Formula	Space group	Functional	Result
hexagonal AlBAs2	No. 187	vdW-DF-cx	density of electronic states g(E) within roughly 0.2 eV on either side of the Fermi level 0.082 states/eV per atom
Y3GaAl2N6	P3m1	GGA-PBEsol	crystal density 4.622 g cm⁻³; ⟨dNN⟩ 2.006 Å; lattice constant a 3.458 Å; c-axis lattice parameter 32.93 Å; average distance from the Y site to its 4 nearest neighbors 2.192 Å